Computed values

## inward diffusion of Cl at the Al-terminated θ-CuAl2(001) surface, 1.4 Cl atoms/nm², from its most stable site up to 2.15 Å deep to that 2.15 to 5 Å deep
RPBE + harmonic transition-state theory on rescaled rev-vdW-DF2 geometries and vibrations results
remark: not checked against measurements
base-10 logarithm of the rate constant in s⁻¹ at 200 °C: 5.9
base-10 logarithm of the rate constant in s⁻¹ at 300 °C: 7.1
base-10 logarithm of the rate constant in s⁻¹ at 400 °C: 7.9